monoclinic Sn2S3Se (space group Pm) by r2SCAN+rVV10 => calculated E_gap 1.32 eV
tetragonal Cd4Cu intermetallic (space group I4/mmm) by HSE12 => V/N 19.5 A^3/atom
SrPb2Te3 (space group P-3m1) by rev-vdW-DF2 => hole eff. mass (directional harmonic avg.) 0.197 mₑ, Voigt–Reuss–Hill shear modulus 23.10 GPa, Hill-averaged Young's modulus 57.82 GPa, C11 67.71 GPa, C12 18.20 GPa
SrPb5Te6 (space group C2/m), +4.5% biaxial strain in the (010) plane by PBEsol (remark: without LO-TO splitting) => ω_max(Γ) 119 cm-1
K3F2Br (space group Immm), +4.5% uniaxial strain along [100] by SG4 => energy relative to the unstrained structure 2.622 meV per atom, axial stress under uniaxial loading (tensile positive) 0.810 GPa
RbAlSbH (space group R3m) by PET-MAD-S 1.6 (machine-learned potential) => C44 14.02 GPa, polycrystalline Poisson's ratio ν (Hill average) 0.241, longitudinal sound speed in the polycrystalline material 3.789 km/s, transverse acoustic velocity v_T in polycrystalline form 2.213 km/s, Debye temperature from elastic constants 242.1 K
B3P2Sb (space group P3m1) by PBEsol => bulk modulus K 139 GPa
InAl5N4P2 (space group R3) by PET-OMat-S (machine-learned potential) => C44 33.67 GPa, polycrystalline Poisson's ratio ν (Hill average) 0.298, longitudinal sound speed in the polycrystalline material 7.284 km/s, transverse acoustic velocity v_T in polycrystalline form 3.907 km/s, Debye temperature from elastic constants 522.8 K